First-principles data

PET-OMAD-S (machine-learned potential) predicts that monoclinic Ga3PAsSb (Cm) has a shear modulus (Hill average) of 37.63 GPa and a Young's modulus (Hill average) of 93.74 GPa.
PW91 gives K4IrO4 (I4/m) a largest spin moment on one atom of 1.567 μB.
PET-OMAD-S (machine-learned potential) gives Va_N^{0} (next to 4 Ga) in trigonal AlGa3N2P2 (P3m1) (supercell size: 32 atoms, reference: pure elements) a formation energy of 2.07 eV.
vdW-DF-C09 gives a neutral Nb interstitial in NbSe2 (P63/mmc) (36-atom cell) a density of states within about 0.4 eV of the Fermi level of 0.571 states/eV per atom.
PBEsol gives a neutral C interstitial in YNbSi4 (Amm2) (30-atom cell) a density of states within about 0.4 eV of the Fermi level of 0.373 states/eV per atom.
HSE03 gives Be_Li in orthorhombic LiCr3O8 (lithium chromium oxide) (Pnnm) (on 1 of 4 sublattice sites) (remark: not the ground state) a calculated widest gap near the Fermi level of 1.446 eV, a calculated gap between filled and empty levels of 0.031 eV, a net spin moment of the cell of 13 μB and a largest spin moment on one atom of 2.380 μB.
HSE06 gives a 2D form of Mo2SeSTe2 a calculated band gap of 1.81 eV.
optB86b-vdW predicts that Va_O^{0} (site 6 of 8) in triclinic LiGaMo2O8 (lithium gallium molybdenum oxide) (P-1) (24 atoms per supercell) has a calculated widest gap near the Fermi level of 1.514 eV and a calculated gap between filled and empty levels of 1.382 eV.
PBE+D3(BJ) predicts that a 2D form of monoclinic ordered Sb2Se1.5Te1.5 (Pm) (3L) (remark: doubtful) has an ionization potential of 5.18 eV.
vdW-DF-C09 gives a neutral Si vacancy (site 2 of 8) in Ge3Si4 (P1) (28-atom cell, Si-rich) (remark: doubtful: it includes the strain energy of another functional's geometry) a formation energy of 2.40 eV.
r2SCAN predicts that the (11-20) surface of rhombohedral Li5TlIn intermetallic (R3m) (thickness t = 6.8 Å) has a work function of 3.72 eV.
In the lab, HgTe (F-43m) shows an ionisation energy of 5.5 eV (photoelectric threshold). HSE03 predicts that a wurtzite HgTe(10-10) slab (thickness t = 8.0 Å) has an ionization potential of 5.17 eV.
r2SCAN gives a 2D form of trigonal MoSSe (P-3m1) (3L) (remark: doubtful) an ionization potential of 5.43 eV.
PBE+D3(BJ) gives trigonal ordered HfSe1.5Te0.5 (P-3m1) a lattice constant a of 3.745 Å and a lattice constant c of 24.94 Å.
MS2 predicts that Se_S (next to 3 Mo) in hexagonal SnMoS4 (tin molybdenum sulfide) (P-6m2) (on 1 of 16 sublattice sites) (remark: doubtful: it includes the strain energy of another functional's geometry) has a substitution energy of 0.11 eV.
PBEsol gives orthorhombic NbB2 (niobium boride) (Cmmm) a volume of 9.1 Å³/atom.